Calculations on MgZn6O7 (C2/m) (under uniaxial strain of -2.4% in the [010] direction) with PBEsol yield a volume per atom of 9.6 A^3/atom.
Calculations on Sr3ZrTi2O9 (P-3m1) with PBE yield an effective mass of electrons of 0.60 m_e.
With PBEsol, we obtain for Sr2HfZrO6 (P4/mbm) an energy relative to the I4/m ordering of 0.117 meV per atom.
With PBEsol, we obtain for Fe6CoNi5 (P4/mmm) a magnetic moment per atom of 1.66 μB per atom.
With LDA, we obtain for perovskite MgGeO3 (Pnma) ((001) plane strained biaxially by +1%, remaining dimensions unchanged) an effective mass of electrons of 0.36 m_e.
Calculations on Sn5Se4Te (C2/m) with PET-OMat-S (machine-learned potential) yield a lowest optical-branch frequency at the BZ center (negative for an imaginary mode) of -36.33 cm-1.
With PBE+D3(BJ), we obtain for W2S3Te (Pmc2_1) (under uniaxial strain of -3.6% in the [100] direction) a ΔE vs. the undeformed cell of 18.26 meV per atom, a uniaxial normal stress (compression negative) of -8.736 GPa and a mh* (harmonic average over directions) of 1.187 m_e.
Calculations on Sr2RuNbO6 (P4/mmm) with SevenNet-0 (machine-learned potential) yield a volume per atom of 13.2 A^3/atom.
With MACE-MPA-0 (machine-learned potential), we obtain for Ru5Ir (P-6m2) (+2.4% axial strain along [1-100] at fixed cross-section) a ΔE vs. the undeformed cell of 16.22 meV per atom and a uniaxial normal stress (compression negative) of 14.93 GPa.
Calculations on ZrO2 (Pca21) (-1% biaxial strain in the (100) plane) with PBEsol yield a longest O–X distance (X = first-shell neighbor) of 2.235 angstrom and a (100) out-of-plane strain of 0.731 %.
Calculations on In2TeO (R-3m) with SevenNet-0 (machine-learned potential) yield an elastic tensor component C11 of 27.95 GPa, an elastic tensor component C12 of 110.7 GPa, an elastic tensor component C13 of 40.46 GPa, an elastic tensor component C33 of 58.51 GPa and an elastic tensor component C44 of 21.44 GPa.
With PBE+U, we obtain for BaCoGaF7 (C2) a calculated Eg sampled on the k-grid (possibly larger than the full-zone gap, set to 0 when less than 0.1 eV) of 3.49 eV.
With PBEsol+D3(BJ), we obtain for In4PAs3 (P-43m) (under uniaxial strain of +1.6% in the [111] direction) a calculated VBM–CBM gap of 0.00 eV.
With PBE, we obtain for Mg3P2 (P-3m1) (+0.5% biaxial strain in the (0001) plane) a ΔE vs. the undeformed cell of -0.803 meV per atom and an average in-plane normal stress (+ tensile, − compressive) of 0.604 GPa.
With PET-OMat-S (machine-learned potential), we obtain for Zr3Si3N8 (R-3m) a modulus of rigidity (Hill average) of 61.34 GPa, a VRH-averaged elastic modulus E of 167.7 GPa, an elastic tensor component C11 of 288.7 GPa, an elastic tensor component C12 of 180.1 GPa, an elastic tensor component C13 of 138.6 GPa and an elastic tensor component C33 of 405.0 GPa.
Calculations on MgCo2O4 (Pmmn) (-1.2% equibiaxial strain in (100)) with PET-OMAD-S (machine-learned potential) yield a volume per atom of 9.3 A^3/atom.
With r2SCAN, we obtain for Mn5Se8 (C2/m) a DOS near EF (about ±0.4 eV) of 0.512 states/eV per atom, a spin polarization around the Fermi energy of 10.84 % and a maximum local spin moment of 3.467 μB.
With PET-OMat-S (machine-learned potential), we obtain for BaPd2As2 (P4/mmm) (remark: doubtful: it relaxed to a cell whose proportions differ from the given one's by over 8%; without LO-TO splitting) a highest-frequency Γ mode without LO–TO splitting of 209 cm-1.
With PET-MAD-S 1.6 (machine-learned potential), we obtain for CdZnSSe (Pmm2) a volume per atom of 23.9 A^3/atom.
With PET-OMat-S (machine-learned potential), we obtain for MgCd4S5 (I-4m2) a modulus of rigidity (Hill average) of 18.25 GPa, a VRH-averaged elastic modulus E of 49.19 GPa, an elastic tensor component C11 of 83.81 GPa, an elastic tensor component C12 of 31.57 GPa, an elastic tensor component C13 of 46.81 GPa and an elastic tensor component C33 of 66.52 GPa.
Calculations on LaAgMo2O6 (P4/mmm) (at 8 GPa) with MACE-MPA-0 (machine-learned potential) yield a volume per atom of 12.8 A^3/atom.
Calculations on α-Na2IrO3 (under uniaxial strain of +0.75% in the [100] direction) with PBE yield a longest Ir–X distance (X = first-shell neighbor) of 2.073 angstrom and a strain averaged over the two transverse directions of -0.225 %.
Calculations on Zr2MoN3 (P-3m1) with PBEsol yield a volume per atom of 11.0 A^3/atom.
With LDA, we obtain for Mn4GaAlB4 (C2/m) a calculated VBM–CBM gap of 0.00 eV.
With PBE, we obtain for TiW2CN2 (Amm2) (remark: doubtful) a DOS near EF (about ±0.2 eV) of 0.063 states/eV per atom.
With LDA, we obtain for WC (P6_3mc) a ΔHf of 0.45 eV per atom. When WC (α, P-6m2) is measured, the formation enthalpy is -9.67 kcal/mol (298.15 K).
Calculations on Sb2STe2 (R3m) (+1% biaxial strain in the (0001) plane) with PET-MAD-S 1.6+D3(BJ) (machine-learned potential) yield a volume per atom of 29.8 A^3/atom.
With HSEsol, we obtain for a two-dimensional (2D) nanosheet of WSSe (remark: doubtful) a CBM depth below vacuum of 3.42 eV.
Calculations on MgCdZn3Se5 (R3m) with PBEsol yield a mh* (harmonic average over directions) of 0.314 m_e.
Calculations on In2NAs (R3m) (-0.8% equibiaxial strain in (0001)) with PBE yield a volume per atom of 22.0 A^3/atom.
With PET-OMAD-S (machine-learned potential), we obtain for HfZrSi2 (P2_1/m) a volume per atom of 17.0 A^3/atom.
Calculations on Lu2InGaO6 (P-3m1) with PBEsol yield a volume per atom of 13.4 A^3/atom.